First-principles data

formula	functional	remark	rate constant k_hop(25 °C) per path, easiest direction [s⁻¹]	rate constant k_hop(100 °C) per path, easiest direction [s⁻¹]	rate constant k_hop(250 °C) per path, easiest direction [s⁻¹]	rate constant k_hop(400 °C) per path, easiest direction [s⁻¹]
single Cu adatom on Ru(0001) with Bi in a quarter of its top layer	transition-state theory on PBEsol	not checked against measurements; the clean slab's structure differs between functionals; the added element's arrangement is assumed	27	4900	1.8e+06	4.7e+07
single Zn atom adsorbed on Co(0001)	transition-state theory on r2SCAN+rVV10 with RPBE's prefactor	this method missed its lab check on barriers; only a scale, as the barrier is under 3 kT	6.9e+10	1.3e+11	2.5e+11	3.6e+11
single Mo adatom on Cu(100) with Ni in a quarter of its top layer	transition-state theory on PBEsol with r2SCAN+rVV10's prefactor	not checked against measurements; functionals disagree on its spin; the added element's arrangement is assumed	9.2e-06	0.031	320	53000
isolated Cl atom adsorbed on the clean α-Al2O3(0001) surface	transition-state theory on rev-vdW-DF2 with r2SCAN+rVV10's prefactor	the same calculation in r2SCAN+rVV10 missed its lab check on barriers	4.4e-07	0.0027	56	14000
single W adatom on W(110) with 1.5% in-plane biaxial tension	transition-state theory on r2SCAN+rVV10	not checked against measurements	3.1e-05	0.070	470	62000
single Cu adatom on Mo(110) with In in a quarter of its top layer	transition-state theory on RPBE with r2SCAN+rVV10's prefactor	not checked against measurements; the added element's arrangement is assumed	160	19000	4.3e+06	8.8e+07
isolated Ru adatom on the single-layer Ta0.75Ru0.25/Ta(110) surface alloy	transition-state theory on PBEsol with r2SCAN+rVV10's prefactor	not checked against measurements; the added element's arrangement is assumed	0.024	15	22000	1.3e+06
adsorbed Zr monomer on the p(2×2) buckled-dimer phase of clean Si(100)	transition-state theory on PBEsol	the same calculation in r2SCAN+rVV10 missed its lab check on barriers; the prefactor is assumed, and may be tenfold off	2.4e-20	9.7e-14	3.6e-06	0.061
individual Mo adatom on Ir(111) in the presence of 0.25 ML of coadsorbed I	transition-state theory on PBEsol	not checked against measurements; the adatom is metastable, as it's lower once it enters or rearranges the surface; the added element's arrangement is assumed; the prefactor is assumed, and may be tenfold off	1000	120000	2.9e+07	6.5e+08